Task: estimate the r2SCAN shifted to the HSE06 gap + spin-orbit coupling result for Bi2LaK3S6 (C2/m, no. 12).
Answer: refractive index at long wavelengths 2.59, electronic permittivity 6.71, refractive index at 589 nm 2.92, birefringence at long wavelengths 0.232, birefringence at 589 nm 0.368 and onset of direct absorption at 1 per μm 2.56 eV

Q: What does r2SCAN shifted to the HSE06 gap give for LiV2O6H (C2/c)?
A: The refractive index at long wavelengths is 2.01, the electronic permittivity is 4.06, the refractive index at 589 nm is 2.08, the birefringence at long wavelengths is 0.120, the birefringence at 589 nm is 0.124 and the Abbe number is 20.

Q: What does r2SCAN+rVV10 shifted to the HSE06 gap give for Ga2HgTe2S2 (C2, no. 5)?
A: The refractive index at long wavelengths is 2.81, the electronic permittivity is 7.91, the refractive index at 589 nm is 3.24, the birefringence at long wavelengths is 0.215, the birefringence at 589 nm is 0.341 and the onset of direct absorption at 1 per μm is 1.88 eV.

Task: estimate the r2SCAN+rVV10 shifted to the HSE06 gap result for UBr4Cl (P-1, no. 2).
Answer: refractive index at long wavelengths 2.01, electronic permittivity 4.05, refractive index at 589 nm 2.12, birefringence at long wavelengths 0.049, birefringence at 589 nm 0.055 and onset of direct absorption at 1 per μm 3.06 eV

Task: estimate the r2SCAN+rVV10 shifted to the HSE06 gap result for AcMgGeBr (R-3m).
Answer: refractive index at long wavelengths 3.02, electronic permittivity 9.14, refractive index at 589 nm 4.08, birefringence at long wavelengths 0.185, birefringence at 589 nm 0.297 and onset of direct absorption at 1 per μm 1.56 eV

Q: What does r2SCAN+rVV10 shifted to the HSE06 gap give for PaFr2Cl6 (P-3m1, no. 164)?
A: The refractive index at long wavelengths is 1.70, the electronic permittivity is 2.90, the refractive index at 589 nm is 1.72, the birefringence at long wavelengths is 0.015, the birefringence at 589 nm is 0.016 and the Abbe number is 50.

Q: What does r2SCAN shifted to the HSE06 gap + spin-orbit coupling give for LaTl2CsCl6 (R3, no. 146)?
A: The refractive index at long wavelengths is 1.77, the electronic permittivity is 3.14, the refractive index at 589 nm is 1.81, the birefringence at long wavelengths is 0.023, the birefringence at 589 nm is 0.026 and the Abbe number is 29.

Q: What does r2SCAN+U shifted to the HSE06 gap give for FeSr2O3Cl (P4/nmm, no. 129)?
A: The refractive index at long wavelengths is 1.94, the electronic permittivity is 3.76, the refractive index at 589 nm is 1.99, the birefringence at long wavelengths is 0.038, the birefringence at 589 nm is 0.053 and the Abbe number is 24.

Task: estimate the r2SCAN shifted to the HSE06 gap result for Li6OCl4 (R-3c).
Answer: refractive index at long wavelengths 1.67, electronic permittivity 2.80, refractive index at 589 nm 1.69, birefringence at long wavelengths 0.001, birefringence at 589 nm 0.001 and Abbe number 50

Measurements on Mg(OH)2 (P-3m1) find a refractive index of 1.56 (brucite, at 589.3 nm), an electronic permittivity of 2.5 (brucite, single crystal, along c, square of measured refractive index) and a size of the birefringence of 0.02 (brucite, at 589 nm, uniaxial positive).
Task: estimate the r2SCAN+rVV10 shifted to the HSE06 gap result for brucite Mg(OH)2 (P-3m1).
Answer: refractive index at long wavelengths 1.56, electronic permittivity 2.43, refractive index at 589 nm 1.57, birefringence at long wavelengths 0.035, birefringence at 589 nm 0.033 and Abbe number 73

Task: estimate the r2SCAN+rVV10 shifted to the HSE06 gap result for OsCs2O2Cl4 (I4/mmm, no. 139).
Answer: refractive index at long wavelengths 1.86, electronic permittivity 3.44, refractive index at 589 nm 1.91, birefringence at long wavelengths 0.190, birefringence at 589 nm 0.227 and Abbe number 22

Task: estimate the r2SCAN shifted to the HSE06 gap result for Lu2Ba3O5F2 (I4/mmm, no. 139).
Answer: refractive index at long wavelengths 1.83, electronic permittivity 3.36, refractive index at 589 nm 1.86, birefringence at long wavelengths 0.010, birefringence at 589 nm 0.011 and Abbe number 45

Task: estimate the r2SCAN shifted to the HSE06 gap result for PuRbF5 (C2/c, no. 15).
Answer: refractive index at long wavelengths 1.40, electronic permittivity 1.95, refractive index at 589 nm 1.41, birefringence at long wavelengths 0.049, birefringence at 589 nm 0.049 and Abbe number 61

Q: What does r2SCAN shifted to the HSE06 gap give for AlCuNa2F7 (Imma, no. 74)?
A: The refractive index at long wavelengths is 1.38, the electronic permittivity is 1.89, the refractive index at 589 nm is 1.38, the birefringence at long wavelengths is 0.029, the birefringence at 589 nm is 0.031 and the Abbe number is 77.

Q: What does r2SCAN+U shifted to the HSE06 gap give for Ba3CrZr2O9 (C2/m)?
A: The refractive index at long wavelengths is 2.14, the electronic permittivity is 4.60, the refractive index at 589 nm is 2.23, the birefringence at long wavelengths is 0.091, the birefringence at 589 nm is 0.144 and the onset of direct absorption at 1 per μm is 2.77 eV.

Task: estimate the r2SCAN shifted to the HSE06 gap result for ZnCuRbS2 (Cmme, no. 67).
Answer: refractive index at long wavelengths 2.13, electronic permittivity 4.54, refractive index at 589 nm 2.22, birefringence at long wavelengths 0.105, birefringence at 589 nm 0.140 and Abbe number 18